DFT results

According to r2SCAN, MoWC2 [#44] has a D(EF) with spin-orbit interaction of 0.04 per eV per atom.

At the r2SCAN level, SnMoTi2 [#63] shows a D(EF) with spin-orbit interaction of 0.34 per eV per atom.

At the r2SCAN level, Au3La2Si [#25] shows a D(EF) with spin-orbit interaction of 0.60 per eV per atom.

At the r2SCAN level, TaV2C2 [R-3m] shows a D(EF) with spin-orbit interaction of 0.48 per eV per atom and a spin-orbit-corrected cohesive energy E_coh of 6.99 eV/atom.

According to r2SCAN, WZr2Si2 [#127] has a D(EF) with spin-orbit interaction of 0.24 per eV per atom and a spin-orbit-corrected cohesive energy E_coh of 6.39 eV/atom.

At the r2SCAN level, NbHfSc [#129] shows a D(EF) with spin-orbit interaction of 0.94 per eV per atom and a spin-orbit-corrected cohesive energy E_coh of 5.39 eV/atom.

At the r2SCAN level, Sc6CBi2 [#225] shows a D(EF) with spin-orbit interaction of 0.53 per eV per atom.

At the r2SCAN+rVV10 level, ReK6P4 [#186] shows a D(EF) with spin-orbit interaction of 0.44 per eV per atom.